{"compound": "SrPdCl6", "space_group": "No. 166", "method": "HSE06", "remark": "doubtful: it relaxed to a cell whose proportions differ from the given one's by over 8%", "ΔH_f [eV/atom]": -1.21}
{"compound": "CoAg2Cu", "space_group": "No. 123", "method": "SevenNet-0 (machine-learned potential)", "ΔH_f [eV/atom]": 0.30}
{"compound": "Sr4Se3", "space_group": "No. 166", "method": "BEEF-vdW", "remark": "doubtful: it includes the strain energy of another functional's geometry", "ΔH_f [eV/atom]": -1.78}
{"compound": "Mg2AlO4", "space_group": "No. 139", "method": "r2SCAN", "ΔH_f [eV/atom]": -2.53}
{"compound": "Ta3C4", "space_group": "Immm", "method": "LDA", "remark": "doubtful: it includes the strain energy of another functional's geometry", "ΔH_f [eV/atom]": 0.29}
{"compound": "ZrTiNbSb", "space_group": "I4/mmm", "method": "WC", "remark": "doubtful: it includes the strain energy of another functional's geometry", "ΔH_f [eV/atom]": -0.35}
{"compound": "C2H4FNS", "space_group": "No. 2", "method": "r2SCAN", "remark": "doubtful: it includes the strain energy of another functional's geometry", "ΔH_f [eV/atom]": -0.40}
{"compound": "CsInI3", "space_group": "No. 148", "method": "SevenNet-l3i5 (machine-learned potential)", "ΔH_f [eV/atom]": -1.06}
{"compound": "LaYH2I4", "space_group": "No. 12", "method": "r²SCAN+D3(BJ)", "ΔH_f [eV/atom]": -1.64}
{"compound": "LaAg2AlPb", "space_group": "No. 107", "system": "I4mm chemical order, 50% hetero-pairs", "method": "r2SCAN", "ΔH_f [eV/atom]": -0.37}
{"compound": "molybdenum disilicide", "space_group": "No. 123", "method": "HSE06", "remark": "doubtful: it includes the strain energy of another functional's geometry", "ΔH_f [eV/atom]": -0.08, "lab value": "MoSi2 (tetragonal, I4/mmm): formation enthalpy -131.8 kJ/mol (298 K)"}
{"compound": "PdSiS2Se", "space_group": "No. 12", "method": "LDA", "remark": "doubtful: it includes the strain energy of another functional's geometry", "ΔH_f [eV/atom]": -0.53}